Computed values

At the RPBE level, Pt2/Ir(111) (no reaction with the surface) (remark: the same calculation in r2SCAN+rVV10 missed its lab check) shows an energy of the heaped or upright form less the flat-lying form of 1.96 eV.

At the HSE06 (relaxed in HSE06) level, a substitutional fluorine impurity (F_O) in an amorphous oxide of In and Ga in the atomic ratio 2:1 (O site with d(O–Ga) = 1.84 Å and d(O–In) = 2.11, 2.20 Å in the defect-free cell) (remark: a learned potential made the glass; not checked against measurements; one site in one model) shows a ΔE for filling V_O with ½F2 (q = 0 → +1, EF = E_CBM, negative if favorable) of -4.80 eV and a ΔE for filling V_O with ½F2 (q = +2 → +1, EF = E_CBM, negative if favorable) of -3.39 eV.

According to transition-state theory on HSE06-D3(BJ)//r2SCAN+rVV10, bis(2,4-dimethylpentadienyl)ruthenium adsorbed on a full inhibitor layer of (dimethylamino)trimethylsilane (bound by SiMe3(NMe2) + H* → SiC3H9* + C2H7N; 0.7 per nm²) on amorphous SiO2 with a methylated surface, used as a model of SiOCH, having 2.8 Si-CH3 and 1.4 OH per square nanometer (supercell area of 1.45 nm²) (remark: not checked against measurements; one patch of a glass that a learned potential made; the slab may have a lower form; with estimated vibrations) has a log10 of the first-order rate constant for molecular desorption in s⁻¹ at 150 °C of 11.3 and a log10 of the first-order rate constant for molecular desorption in s⁻¹ at 250 °C of 12.8.

At the r2SCAN level, (110) cleavage of cubic Si (Fd-3m) (interlayer spacing 1.92 Å at the cleavage plane) shows an unrelaxed separation energy at an opening displacement of 0.15 Å of 0.095 J/m2, an unrelaxed separation energy at an opening displacement of 0.3 Å of 0.331 J/m2, an unrelaxed separation energy at an opening displacement of 0.45 Å of 0.652 J/m2, an unrelaxed separation energy at an opening displacement of 0.6 Å of 1.018 J/m2, an unrelaxed separation energy at an opening displacement of 0.72 Å of 1.324 J/m2 and an unrelaxed separation energy at an opening displacement of 0.8 Å of 1.528 J/m2.